Simulation summary

formula; symmetry; case; functional; remark; substitution energy [eV]
brownmillerite-type Ca2Al2O5; -; Cd_Al (4-fold site), 1/8 substitution; N12; doubtful: it includes the strain energy of another functional's geometry; 7.18
KZnSb; P-6m2; Li_Zn, 1/8 substitution; r²SCAN; -; 0.04
Ta3Mo13; Amm2; Hf_Ta (site 1 of 2), 1/6 substitution; vdW-DF2; doubtful: it includes the strain energy of another functional's geometry; 0.16
Zr3PdAl3Ge2; P31m; Zn_Ge, 1/6 substitution; TM; doubtful: it includes the strain energy of another functional's geometry; 0.60
AgCNS; Pnnm; Hg substituting for Ag, 1 in 8; PBEsol; -; 1.07
α-AgGaO2; R-3m; Fe substituting for Ga, 1 in 13; OFR2; doubtful: it includes the strain energy of another functional's geometry; 1.69
wolframite-type MgMoO4; P2/c; Re_Mg, 1/4 substitution; LDA; doubtful: it includes the strain energy of another functional's geometry; 5.29
skutterudite RhP3; -; Ag_Rh, 1/8 substitution; PBEsol; -; 3.88
Ti4Ni4Ge3Si5; Pm; Co_Ni (site 1 of 4), 1/8 substitution; vdW-DF2; doubtful: it includes the strain energy of another functional's geometry; 0.10
A15 Nb3Sn; Pm-3n; Sb_Sn, 1/8 substitution; r²SCAN; -; -0.54
Mg4CuIn; C2/c; Sn_Mg (13-fold site), 1/16 substitution; MS1; doubtful: it includes the strain energy of another functional's geometry; 0.08
Zr2TiSnTe8; P2/m; Se_Te (next to 1 Sn, 1 Ti and 1 Zr), 1/16 substitution; rVV10; -; -0.56
ordered NbAs0.375P0.625; Amm2; O_P (site 4 of 4), 1/10 substitution; SevenNet-l3i5 (machine-learned potential); -; 0.38
TiAl3-type TaPd3; -; Re_Pd (site 1 of 2), 1/27 substitution; r2SCAN+SOC; -; 1.57
GeS2; P42/nmc; Sc substituting for Ge, 1 in 8; r2SCAN+D3(BJ); doubtful; -2.39
GeCr2VSe6; R3; Al_Ge, 1/4 substitution; MACE-MPA-0 (machine-learned potential); -; -1.59
SrPdIn4; P21/m; Ni_Pd, 1/4 substitution; r2SCAN+rVV10; -; 0.93
In5Al2As4Sb3; Cm; Zn substituting for Al (next to 3 As and 1 Sb), 1 in 6; MACE-MPA-0 (machine-learned potential); -; 0.10
YScN2; R3m; As substituting for N (site 8 of 8), 1 in 24; HSE06; -; 3.26
Zr5Ge3; P63/mcm; Mn_Zr (8-fold site), 1/20 substitution; SevenNet-0 (machine-learned potential); -; 1.36
Au7Ag5; C2/m; Pt_Ag (next to 5 Ag and 7 Au), 1/15 substitution; LDA; doubtful: it includes the strain energy of another functional's geometry; 0.14
Hf5N4; R-3m; C substituting for N (site 2 of 2), 1 in 16; PBEsol; -; 1.39
ZrSnSe4; Cmc21; Br_Se (site 4 of 4), 1/24 substitution; optB86b-vdW; doubtful: it includes the strain energy of another functional's geometry; -0.69
Ba3CaMg4; P4/mmm; In substituting for Mg (9-fold site), 1 in 16; BEEF-vdW; doubtful: it includes the strain energy of another functional's geometry; -0.83
delta-WN; P-6m2; Mg_W, 1/18 substitution; optB88-vdW; doubtful: it includes the strain energy of another functional's geometry; -3.12
FeB-type ZrGe; -; Sb_Ge, 1/16 substitution; r2SCAN+SOC; doubtful: it includes the strain energy of another functional's geometry; 1.06
Y4ScS4; I4/m; In substituting for Sc, 1 in 4; HSE06; doubtful: it includes the strain energy of another functional's geometry; 2.05
pyrite IrO2; -; F_O, 1/16 substitution; r²SCAN; -; -0.09
Sr2AuBiO6; C2/m; Lu_Sr, 1/10 substitution; r²SCAN; -; -1.11
Zr6MoAg; C2/m; Re substituting for Mo, 1 in 4; MS1; doubtful: it includes the strain energy of another functional's geometry; -0.48
CaYAu2Ga4; Amm2; Mg_Ca, 1/4 substitution; HSE06; -; 1.15
SrPdSn3; I4mm; Ca substituting for Sr, 1 in 5; optB88-vdW; doubtful: it includes the strain energy of another functional's geometry; 0.54